According to r2SCAN meta-GGA, the recoil ejection of RuO from the surface of initially clean Ru(10-10) surface with O at a coverage of 13.1 × 10¹⁴ cm⁻² (outward-normal kick to the whole RuO group incl. shared ligands, 8 Ru-Ru, 2 Ru-O and 2 O-Ru bonds to the surface, Ru 1.59 Å below the highest atom, 0.92 nm² cell, 0 K) has a mean length of its Ru-Ru bonds to the surface (before the kick) of 2.69 Å, a mean length of its Ru-O bonds to the surface (before the kick) of 1.98 Å, a mean length of its O-Ru bonds to the surface (before the kick) of 2.00 Å, a Ru-O bond length within the group (before the kick) of 1.98 Å, a total Bader charge of the group (before the kick) of 0.04 e and a Bader charge of the kicked Ru (before the kick) of 0.77 e.